Calculated properties

Formula	Symmetry	Theory	Formation energy per atom [eV/atom]	experiment
ZrS	P6_3/mmc	r2SCAN	-1.8	-
alpha-quartz BeF2	P3121	r2SCAN	-3.5	formation enthalpy = -3.5474 eV/atom (quartz type, 298 K)